Calculated properties

HfO2(001) thin-film capacitor (monoclinic P21/c phase, Ir(110) electrodes, short-circuited), 8 cation planes thick, clamped to the polar phase's lattice, twofold axis a along the polar phase's long axis, fcc Ir strained to fit the film, abrupt single-domain model / LDA on r2SCAN+rVV10 geometries (remark: the same calculation in HSE06 missed its lab check) / Φ_Bn averaged over both interfaces 1.75 eV / average p-type Schottky barrier height of the two interfaces 2.24 eV
shorted parallel-plate capacitor made of (0001)-oriented WZ Ga0.67Sc0.33N and (001)-oriented, aluminum-terminated RhAl electrodes, 8 cation planes thick, ordered alloy with zigzag chains of the rarer cation, CsCl-type RhAl strained to fit the film, abrupt single-domain model / PBEsol with a finer k-mesh on r2SCAN+rVV10 geometries (remark: the same calculation in HSE06 missed its lab check) / electron Schottky barrier height with polarization pointing away from the interface 0.47 eV / Schottky barrier for electrons Φ_Bn (P toward the contact) 1.63 eV / hole barrier height for polarization directed away from the interface 2.58 eV / E_F − E_V at the interface that the polarisation points towards 1.43 eV
short-circuited Ru(0001)/wurtzite Al0.67Sc0.33N(0001)/Ru(0001) capacitor, 8 cation planes thick, ordered alloy with zigzag chains of the rarer cation, hcp Ru strained to fit the film, abrupt single-domain model, with 1/3 N removed for each outermost cation at its top interface, polarized away from the top interface / PBEsol with a finer k-mesh on r2SCAN+rVV10 geometries (remark: the same calculation in HSE06 missed its lab check) / electron Schottky barrier height with polarization pointing away from the interface 1.05 eV / Schottky barrier for electrons Φ_Bn (P toward the contact) 1.45 eV / hole barrier height for polarization directed away from the interface 1.79 eV / E_F − E_V at the interface that the polarisation points towards 1.39 eV
a shorted capacitor of tetragonal (P4mm) PbZr0.5Ti0.5O3 (001) between TiN(001) electrodes, 16 cation planes thick, ending in (Zr,Ti)O2 below and PbO above, ordered alloy, rock-salt TiN strained to fit the film, abrupt single-domain model, polarized toward the top interface / PBEsol with a finer k-mesh on r2SCAN+rVV10 geometries (remark: the same calculation in HSE06 missed its lab check; the electrode is strained by up to 5.5%; sensitive to spin; a band edge may be pinned at the Fermi level) / electron Schottky barrier height with polarization pointing away from the interface 0.24 eV / Schottky barrier for electrons Φ_Bn (P toward the contact) 0.27 eV / hole barrier height for polarization directed away from the interface 2.15 eV / E_F − E_V at the interface that the polarisation points towards 2.12 eV
a shorted capacitor of polar (Pca21) Hf0.5Zr0.5O2 (111) between Ir(111) electrodes, 6 cation planes thick, ordered alloy, fcc Ir strained to fit the film, abrupt single-domain model, polarization counted from cubic fluorite, with 1/2 N added for each outermost cation at its top interface, polarized toward the top interface / r2SCAN+rVV10 (remark: the same calculation in HSE06 missed its lab check) / electron Schottky barrier height with polarization pointing away from the interface 2.15 eV / Schottky barrier for electrons Φ_Bn (P toward the contact) 2.30 eV / hole barrier height for polarization directed away from the interface 2.44 eV / E_F − E_V at the interface that the polarisation points towards 2.30 eV
a shorted capacitor of tetragonal (P4mm) BaTiO3 (001) between Pt(001) electrodes, 17 cation planes thick, ending in TiO2, fcc Pt strained to fit the film, abrupt single-domain model, with Nb in place of all the outermost cations at its top interface, polarized toward the top interface, reached by spontaneous reversal from the opposite polarity / LDA on r2SCAN+rVV10 geometries (remark: the same calculation in HSE06 missed its lab check; a band edge may be pinned at the Fermi level) / electron Schottky barrier height with polarization pointing away from the interface 0.28 eV / Schottky barrier for electrons Φ_Bn (P toward the contact) 0.43 eV / hole barrier height for polarization directed away from the interface 1.50 eV / E_F − E_V at the interface that the polarisation points towards 1.36 eV
a shorted capacitor of polar (Pca21) Hf0.5Zr0.5O2 (111) between Pt(111) electrodes, 6 cation planes thick, ordered alloy, fcc Pt strained to fit the film, abrupt single-domain model, polarization counted from cubic fluorite, with 1/2 O removed and 1/2 N added for each outermost cation at its top interface, polarized toward the top interface / LDA on r2SCAN+rVV10 geometries (remark: the same calculation in HSE06 missed its lab check; an electrode reconstructed) / electron Schottky barrier height with polarization pointing away from the interface 2.03 eV / Schottky barrier for electrons Φ_Bn (P toward the contact) 1.86 eV / hole barrier height for polarization directed away from the interface 1.95 eV / E_F − E_V at the interface that the polarisation points towards 2.12 eV
a shorted capacitor of tetragonal (P4mm) PbZr0.5Ti0.5O3 (001) between Co-ended CoAl(001) electrodes, 17 cation planes thick, ending in (Zr,Ti)O2, ordered alloy, CsCl-type CoAl strained to fit the film, abrupt single-domain model / spin-polarized r2SCAN+rVV10 on geometries relaxed without spin (remark: the same calculation in HSE06 missed its lab check; sensitive to spin; a band edge is near the Fermi level in r2SCAN+rVV10, so carriers may spill into the film) / electron Schottky barrier height with polarization pointing away from the interface 0.97 eV / Schottky barrier for electrons Φ_Bn (P toward the contact) 0.11 eV / hole barrier height for polarization directed away from the interface 1.85 eV / E_F − E_V at the interface that the polarisation points towards 2.71 eV
ferroelectric Pca2_1 HfO2(001) film sandwiched between N-terminated WN(0001) electrodes under short-circuit conditions, 8 cation planes thick, NiAs-type WN strained to fit the film, abrupt single-domain model, polarization counted from cubic fluorite / HSE06 band edges on the r2SCAN+rVV10 line-up (remark: this method missed its lab check; the electrode is strained by up to 6.7%; an electrode reconstructed) / electron Schottky barrier height with polarization pointing away from the interface 2.16 eV / E_F − E_V at the interface that the polarisation points towards 0.92 eV
a shorted capacitor of wurtzite Al0.67Sc0.33N (0001) between Pt(111) electrodes, 8 cation planes thick, ordered alloy with zigzag chains of the rarer cation, fcc Pt strained to fit the film, abrupt single-domain model, with Nb in place of the metal of the electrode's first plane at its top interface, polarized away from the top interface / PBEsol with a finer k-mesh on r2SCAN+rVV10 geometries (remark: the same calculation in HSE06 missed its lab check; an electrode reconstructed) / electron Schottky barrier height with polarization pointing away from the interface 0.62 eV / Schottky barrier for electrons Φ_Bn (P toward the contact) 1.95 eV / hole barrier height for polarization directed away from the interface 2.30 eV / E_F − E_V at the interface that the polarisation points towards 0.97 eV
a shorted capacitor of tetragonal (P4mm) PbTiO3 (001) between Fe(001) electrodes, 17 cation planes thick, ending in TiO2, bcc Fe strained to fit the film, abrupt single-domain model / RPBE on r2SCAN+rVV10 geometries (remark: the same calculation in HSE06 missed its lab check; carriers spilled into the film in r2SCAN+rVV10, so barriers and fields reflect a pinned band edge, not the interface; electrons in the film probably pin an interface's barrier) / electron Schottky barrier height with polarization pointing away from the interface 0.19 eV / Schottky barrier for electrons Φ_Bn (P toward the contact) -0.29 eV / hole barrier height for polarization directed away from the interface 1.56 eV / E_F − E_V at the interface that the polarisation points towards 2.03 eV
MoN(0001)/w-Al0.86B0.14N(0001)/MoN(0001) junction in short circuit with N termination of both electrodes, 8 cation planes thick, ordered alloy with zigzag chains of the rarer cation, NiAs-type MoN strained to fit the film, abrupt single-domain model / PBEsol with a finer k-mesh on r2SCAN+rVV10 geometries (remark: the same calculation in HSE06 missed its lab check; the electrode is strained by up to 6.4%; an electrode reconstructed; sensitive to spin) / electron Schottky barrier height with polarization pointing away from the interface 3.80 eV / Schottky barrier for electrons Φ_Bn (P toward the contact) 2.43 eV / hole barrier height for polarization directed away from the interface 0.49 eV / E_F − E_V at the interface that the polarisation points towards 1.86 eV
shorted capacitor with a tetragonal BaTiO3 (001) ferroelectric layer (P4mm) on SrRuO3(001) with SrO termination and under Au(001), 17 cation planes thick, ending in TiO2, cubic perovskite SrRuO3 and fcc Au strained to fit the film, abrupt single-domain model, polarized away from the top interface / PBEsol with a finer k-mesh on r2SCAN+rVV10 geometries (remark: the same calculation in HSE06 missed its lab check; sensitive to the k-mesh; a band edge is near the Fermi level in r2SCAN+rVV10, so carriers may spill into the film) / electron Schottky barrier height with polarization pointing away from the interface 0.19 eV / Schottky barrier for electrons Φ_Bn (P toward the contact) 0.03 eV / hole barrier height for polarization directed away from the interface 1.64 eV / E_F − E_V at the interface that the polarisation points towards 1.80 eV
a shorted capacitor of wurtzite AlN (0001) between Ru(0001) electrodes, 8 cation planes thick, hcp Ru strained to fit the film, abrupt single-domain model, with 1/3 H added for each outermost cation at its top interface, polarized away from the top interface / RPBE on r2SCAN+rVV10 geometries (remark: the same calculation in HSE06 missed its lab check; sensitive to the k-mesh) / electron Schottky barrier height with polarization pointing away from the interface 2.66 eV / Schottky barrier for electrons Φ_Bn (P toward the contact) 2.80 eV / hole barrier height for polarization directed away from the interface 1.68 eV / E_F − E_V at the interface that the polarisation points towards 1.54 eV
short-circuited capacitor of tetragonal P4mm KNbO3(001) with Co-terminated CoAl(001) electrodes, 16 cation planes thick, ending in NbO2 below and KO above, CsCl-type CoAl strained to fit the film, abrupt single-domain model, polarized toward the top interface / r2SCAN+rVV10 (remark: the same calculation in HSE06 missed its lab check; carriers spilled into the film in r2SCAN+rVV10, so barriers and fields reflect a pinned band edge, not the interface) / electron Schottky barrier height with polarization pointing away from the interface 0.44 eV / Schottky barrier for electrons Φ_Bn (P toward the contact) -0.17 eV / hole barrier height for polarization directed away from the interface 1.53 eV / E_F − E_V at the interface that the polarisation points towards 2.15 eV
shorted FeCAP made of (001)-oriented Pca21 ZrO2 and W(110) electrodes, 8 cation planes thick, bcc W strained to fit the film, abrupt single-domain model, polarization counted from cubic fluorite, with 1/2 O added and 1/2 H added for each outermost cation at its top interface, polarized away from the top interface / TASK on r2SCAN+rVV10 geometries (remark: the same calculation in HSE06 missed its lab check) / electron Schottky barrier height with polarization pointing away from the interface 1.78 eV / Schottky barrier for electrons Φ_Bn (P toward the contact) 2.23 eV / hole barrier height for polarization directed away from the interface 3.33 eV / E_F − E_V at the interface that the polarisation points towards 2.88 eV
ferroelectric Pca2_1 Hf0.5Zr0.5O2(001) film sandwiched between Ti-terminated TiN(111) electrodes under short-circuit conditions, 8 cation planes thick, ordered alloy, rock-salt TiN strained to fit the film, abrupt single-domain model, polarization counted from cubic fluorite, with Ta in place of all the outermost cations and 1/2 O added for each outermost cation at its top interface, polarized away from the top interface / PBEsol with a finer k-mesh on r2SCAN+rVV10 geometries (remark: the same calculation in HSE06 missed its lab check; the film became distorted at an interface) / electron Schottky barrier height with polarization pointing away from the interface 1.13 eV / Schottky barrier for electrons Φ_Bn (P toward the contact) 0.29 eV / hole barrier height for polarization directed away from the interface 2.88 eV / E_F − E_V at the interface that the polarisation points towards 3.72 eV
a shorted capacitor of tetragonal (P4mm) BaTiO3 (001) on SrO-ended SrRuO3(001) and under Al(001), 17 cation planes thick, ending in TiO2, cubic perovskite SrRuO3 and fcc Al strained to fit the film, abrupt single-domain model, polarized away from the top interface, reached by spontaneous reversal from the opposite polarity / LDA on r2SCAN+rVV10 geometries (remark: the same calculation in HSE06 missed its lab check; an electrode reconstructed; carriers spilled into the film in r2SCAN+rVV10, so barriers and fields reflect a pinned band edge, not the interface) / electron Schottky barrier height with polarization pointing away from the interface -0.32 eV / Schottky barrier for electrons Φ_Bn (P toward the contact) 0.02 eV / hole barrier height for polarization directed away from the interface 2.10 eV / E_F − E_V at the interface that the polarisation points towards 1.76 eV
a shorted capacitor of wurtzite AlN (0001) between Al(111) electrodes, 12 cation planes thick, fcc Al strained to fit the film, abrupt single-domain model / PBEsol with a finer k-mesh on r2SCAN+rVV10 geometries (remark: the same calculation in HSE06 missed its lab check; an electrode reconstructed) / electron Schottky barrier height with polarization pointing away from the interface 1.81 eV / Schottky barrier for electrons Φ_Bn (P toward the contact) 1.92 eV / hole barrier height for polarization directed away from the interface 2.42 eV / E_F − E_V at the interface that the polarisation points towards 2.30 eV
shorted FeCAP made of (001)-oriented Pca21 Hf0.5Zr0.5O2 and W(110) electrodes, 8 cation planes thick, ordered alloy, bcc W strained to fit the film, abrupt single-domain model, polarization counted from cubic fluorite, with Mo in place of the metal of the electrode's first plane at its top interface, polarized away from the top interface / RPBE on r2SCAN+rVV10 geometries (remark: the same calculation in HSE06 missed its lab check) / electron Schottky barrier height with polarization pointing away from the interface 1.43 eV / Schottky barrier for electrons Φ_Bn (P toward the contact) 1.83 eV / hole barrier height for polarization directed away from the interface 2.73 eV / E_F − E_V at the interface that the polarisation points towards 2.34 eV
ferroelectric Pca2_1 ZrO2(001) film sandwiched between Ti-terminated TiN(111) electrodes under short-circuit conditions, 8 cation planes thick, rock-salt TiN strained to fit the film, abrupt single-domain model, polarization counted from cubic fluorite, with 1/2 N added for each outermost cation at its top interface, polarized toward the top interface / spin-polarized r2SCAN+rVV10 on geometries relaxed without spin (remark: the same calculation in HSE06 missed its lab check) / electron Schottky barrier height with polarization pointing away from the interface 0.89 eV / Schottky barrier for electrons Φ_Bn (P toward the contact) 0.52 eV / hole barrier height for polarization directed away from the interface 3.53 eV / E_F − E_V at the interface that the polarisation points towards 3.90 eV
a shorted capacitor of polar (Pca21) Hf0.5Zr0.5O2 (111) between Ru(0001) electrodes, 6 cation planes thick, ordered alloy, hcp Ru strained to fit the film, abrupt single-domain model, polarization counted from cubic fluorite, with Zr in place of all the outermost cations at its top interface, polarized toward the top interface / TASK on r2SCAN+rVV10 geometries (remark: the same calculation in HSE06 missed its lab check) / electron Schottky barrier height with polarization pointing away from the interface 2.19 eV / Schottky barrier for electrons Φ_Bn (P toward the contact) 2.47 eV / hole barrier height for polarization directed away from the interface 3.13 eV / E_F − E_V at the interface that the polarisation points towards 2.84 eV
a shorted capacitor of polar (Pca21) ZrO2 (001) between V(110) electrodes, 8 cation planes thick, bcc V strained to fit the film, abrupt single-domain model, polarization counted from cubic fluorite / spin-polarized r2SCAN+rVV10 on geometries relaxed without spin (remark: the same calculation in HSE06 missed its lab check; a band edge is near the Fermi level in r2SCAN+rVV10, so carriers may spill into the film; electrons in the film probably pin an interface's barrier) / Schottky barrier for electrons Φ_Bn (P toward the contact) 0.27 eV
short-circuited capacitor of tetragonal P4mm PbZr0.5Ti0.5O3(001) with Ni-terminated NiAl(001) electrodes, 17 cation planes thick, ending in PbO, ordered alloy, CsCl-type NiAl strained to fit the film, abrupt single-domain model / RPBE on r2SCAN+rVV10 geometries (remark: the same calculation in HSE06 missed its lab check) / electron Schottky barrier height with polarization pointing away from the interface 1.32 eV / Schottky barrier for electrons Φ_Bn (P toward the contact) 0.62 eV / hole barrier height for polarization directed away from the interface 1.17 eV / E_F − E_V at the interface that the polarisation points towards 1.88 eV
a shorted capacitor of wurtzite Ga0.67Sc0.33N (0001) between CoAl(110) electrodes, 8 cation planes thick, ordered alloy with zigzag chains of the rarer cation, CsCl-type CoAl strained to fit the film, abrupt single-domain model / spin-polarized r2SCAN+rVV10 on geometries relaxed without spin (remark: the same calculation in HSE06 missed its lab check; the electrode is strained by up to 6.6%) / electron Schottky barrier height with polarization pointing away from the interface 1.24 eV / Schottky barrier for electrons Φ_Bn (P toward the contact) 1.98 eV / hole barrier height for polarization directed away from the interface 2.26 eV / E_F − E_V at the interface that the polarisation points towards 1.51 eV
wurtzite AlN(0001) film sandwiched between two Pt(111) electrodes under short-circuit boundary conditions, 8 cation planes thick, fcc Pt strained to fit the film, abrupt single-domain model, with 1 N removed and 1 O added for each outermost cation at its top interface, polarized toward the top interface / LDA on r2SCAN+rVV10 geometries (remark: the same calculation in HSE06 missed its lab check; an electrode reconstructed) / electron Schottky barrier height with polarization pointing away from the interface 3.01 eV / Schottky barrier for electrons Φ_Bn (P toward the contact) 0.57 eV / hole barrier height for polarization directed away from the interface 1.23 eV / E_F − E_V at the interface that the polarisation points towards 3.66 eV
tetragonal P4mm PbTiO3(001) ferroelectric capacitor with Au(001) electrodes under short-circuit boundary conditions, 16 cation planes thick, ending in TiO2 below and PbO above, fcc Au strained to fit the film, abrupt single-domain model, polarized toward the top interface / PBEsol with a finer k-mesh on r2SCAN+rVV10 geometries (remark: the same calculation in HSE06 missed its lab check; the electrode is strained by up to 5.7%; a band edge may be pinned at the Fermi level) / electron Schottky barrier height with polarization pointing away from the interface 1.08 eV / Schottky barrier for electrons Φ_Bn (P toward the contact) 0.26 eV / hole barrier height for polarization directed away from the interface 0.57 eV / E_F − E_V at the interface that the polarisation points towards 1.39 eV
shorted parallel-plate capacitor made of (0001)-oriented WZ Al0.67Sc0.33N and (111)-oriented, titanium-terminated TiN electrodes, 8 cation planes thick, ordered alloy with zigzag chains of the rarer cation, rock-salt TiN strained to fit the film, single domain, with Y in place of all the outermost cations at its top interface, polarized away from the top interface / RPBE on r2SCAN+rVV10 geometries (remark: the same calculation in HSE06 missed its lab check; the electrode is strained by up to 5.6%; carriers spilled into the film in r2SCAN+rVV10, so barriers and fields reflect a pinned band edge, not the interface) / electron Schottky barrier height with polarization pointing away from the interface -0.68 eV / Schottky barrier for electrons Φ_Bn (P toward the contact) 1.76 eV / hole barrier height for polarization directed away from the interface 3.86 eV / E_F − E_V at the interface that the polarisation points towards 1.42 eV
wurtzite AlN(0001) film sandwiched between two Cr(001) electrodes under short-circuit boundary conditions, 8 cation planes thick, bcc Cr strained to fit the film, abrupt single-domain model / PBEsol with a finer k-mesh on r2SCAN+rVV10 geometries (remark: the same calculation in HSE06 missed its lab check; sensitive to spin) / electron Schottky barrier height with polarization pointing away from the interface 1.93 eV / Schottky barrier for electrons Φ_Bn (P toward the contact) 1.94 eV / hole barrier height for polarization directed away from the interface 2.30 eV / E_F − E_V at the interface that the polarisation points towards 2.29 eV
a shorted capacitor of tetragonal (P4mm) PbZr0.5Ti0.5O3 (001) between O-ended IrO2(101) electrodes, 11 cation planes thick, ending in (Zr,Ti)O2, ordered alloy, rutile IrO2 strained to fit the film, abrupt single-domain model / TASK on r2SCAN+rVV10 geometries (remark: the same calculation in HSE06 missed its lab check; the electrode is strained by up to 5.9%; an electrode reconstructed) / electron Schottky barrier height with polarization pointing away from the interface 2.41 eV / Schottky barrier for electrons Φ_Bn (P toward the contact) 1.10 eV / hole barrier height for polarization directed away from the interface 1.00 eV / E_F − E_V at the interface that the polarisation points towards 2.31 eV
a shorted capacitor of polar (Pca21) Hf0.5Zr0.5O2 (001) on Ti-ended TiN(111) and under RuAl(110), 8 cation planes thick, ordered alloy, rock-salt TiN and CsCl-type RuAl strained to fit the film, abrupt single-domain model, polarization counted from cubic fluorite, polarized away from the top interface / PBEsol on r2SCAN+rVV10 geometries (remark: the same calculation in HSE06 missed its lab check; the film became distorted at an interface) / electron Schottky barrier height with polarization pointing away from the interface 1.30 eV / Schottky barrier for electrons Φ_Bn (P toward the contact) 0.28 eV / hole barrier height for polarization directed away from the interface 2.70 eV / E_F − E_V at the interface that the polarisation points towards 3.71 eV